Simulation summary

When CaO6PbSrZr (R3, no. 146) is calculated with SevenNet-l3i5 (machine-learned potential), the G_H is 54.72 GPa, the VRH-averaged elastic modulus E is 142.3 GPa, the stiffness matrix element C11 is 218.2 GPa, the stiffness matrix element C12 is 103.8 GPa, the stiffness matrix element C13 is 76.81 GPa and the stiffness matrix element C33 is 149.3 GPa.
We ran PET-MAD-S 1.6 (machine-learned potential) on Sc4SbS2 (Cmcm) and found that its G_H is 49.79 GPa, its VRH-averaged elastic modulus E is 125.0 GPa, its polycrystalline Poisson's ratio ν (Hill average) is 0.255, its aggregate compressional wave velocity V_P is 5.962 km/s, its polycrystalline transverse sound velocity is 3.420 km/s and its Debye temperature from elastic constants is 414.1 K.
We ran MACE-MPA-0 (machine-learned potential) on Co3Cu4 (R3m, no. 160) and found that its G_H is 66.07 GPa, its VRH-averaged elastic modulus E is 173.3 GPa, its stiffness matrix element C11 is 278.0 GPa, its stiffness matrix element C12 is 116.9 GPa, its stiffness matrix element C13 is 78.66 GPa and its stiffness matrix element C33 is 276.3 GPa.
We ran DFT-PBEsol on Al2InSi3C3N3 (P31m) and found that its G_H is 128.3 GPa, its VRH-averaged elastic modulus E is 316.3 GPa, its frequency of the highest optical mode at Γ in the computed cell is 791.6 1/cm, its formation energy referenced to the P3m1 phases of AlSiCN and InSiCN is -14.22 meV/atom, its polycrystalline Poisson's ratio ν (Hill average) is 0.233 and its Vickers hardness (empirical model) is 19.37 GPa.